Calculated properties

1. ordered Mg0.25Cd0.25Zn0.5S (I-42m), Al_Zn defect, 1 out of 8: PBEsol+D3 (remark: doubtful: it includes the strain energy of another functional's geometry) substitution energy 0.63 eV
2. Cu2MgSnTe4 (I-42m), Nb_Sn defect, 1 out of 4: r2SCAN substitution energy 0.57 eV
3. Bi2La2PSc2 (I4/mmm), As_Bi defect, 1 out of 10: HSE06 substitution energy -0.22 eV
4. TiNbCo6 (Fm-3m), V substituting for Ti, 1 in 4: r2SCAN substitution energy 0.42 eV
5. A15 GeMo3, Sb_Ge defect, 1 out of 8: r2SCAN substitution energy 1.13 eV
6. beta-O3W (Pbcn), Fe_W defect, 1 out of 8: r2SCAN substitution energy 7.75 eV
7. chalcopyrite-type CuN2P, Pt_Cu defect, 1 out of 8: r2SCAN substitution energy 2.78 eV
8. Pt (I4/mmm), Y_Pt defect, 1 out of 36: MS-PBEl (remark: doubtful: it includes the strain energy of another functional's geometry) substitution energy -3.20 eV